First-principles data

crystal	symmetry	case	theory	remark	defect formation enthalpy ΔH<sub>f</sub> [eV]
H6 Li1 Na1 Si1	P312, #149	neutral Li monovacancy, vs. pure elements, 72 atoms/cell	DFT (r2SCAN)	-	3.70
Pt4 S1 Se4 Te3	Cm, #8	neutral Pt monovacancy (next to 5 Se and 1 Te), vs. pure elements, 24 atoms/cell	rVV10	doubtful: it relaxed to a cell whose proportions differ from the given one's by over 8%	2.17
Mg3Ga2GeO8	Cm	neutral O vacancy (site 1 of 8), 28-atom cell, from the pure elements	DFT (LDA)	doubtful: it includes the strain energy of another functional's geometry	4.95
Al1 Ga4 La5	P4/mmm, #123	neutral Al monovacancy, vs. pure elements, 40 atoms/cell	DFT (r2SCAN)	-	1.04
Al1 As3 Ga2	P2<sub>1</sub>, #4	neutral Ga on the Al site, vs. pure elements, 72 atoms/cell	r2SCAN+D3(BJ)-ATM	doubtful: it includes the strain energy of another functional's geometry	0.31
Al1 Cs1 Te3	P2<sub>1</sub>/c, #14	neutral Ar at an interstitial site, vs. pure elements, 40 atoms/cell	DFT (PBEsol)	-	0.50
Mg2IrInO6	R3	neutral In-on-Ir antisite, 40-atom cell, from the pure elements	DFT (r2SCAN)	not the ground state	-1.95
C2 N4 Sr1 Zn1	P2<sub>1</sub>/m, #11	neutral C on the Zn site, vs. pure elements, 32 atoms/cell	DFT (r2SCAN)	-	3.67
Hf3 In3 Rh2	P31m, #157	neutral Rh on the Hf site, vs. pure elements, 48 atoms/cell	AM05	doubtful: it includes the strain energy of another functional's geometry	1.52
B1 Br1 Cl4 Sc4	C2/m, #12	neutral Cl monovacancy (4-fold site), vs. pure elements, 30 atoms/cell	PET-OMAD-S (machine-learned potential)	-	4.11
La2Rh4InSn3	P-4m2	neutral In-on-Sn antisite (5-fold site), 30-atom cell, from the pure elements	SG4	doubtful: it includes the strain energy of another functional's geometry	0.86
Ga6 Hf1 V6	Immm, #71	neutral Ga monovacancy (13-fold site), vs. pure elements, 26 atoms/cell	hybrid DFT (HSE06)	doubtful: it includes the strain energy of another functional's geometry	3.52
Ge1 O8 Sn1 Zn4	C2/m, #12	neutral O monovacancy (next to 1 Sn and 3 Zn), vs. pure elements, 28 atoms/cell	BLYP	doubtful: it includes the strain energy of another functional's geometry	3.15
Mo2 S1 Se7 W2	P3m1, #156	neutral Mo monovacancy (next to 6 Se), vs. pure elements, 36 atoms/cell	rev-vdW-DF2	-	5.18
Ge5 Si11	Cm, #8	neutral Si monovacancy (site 3 of 11), 32-atom simulation cell, Ge-rich chemical potentials	AM05	doubtful: it includes the strain energy of another functional's geometry	2.51
Pd3S4	Fd-3m	neutral S-on-Pd antisite (6-fold site), 56-atom cell, S-rich	DFT (PBEsol)	-	1.15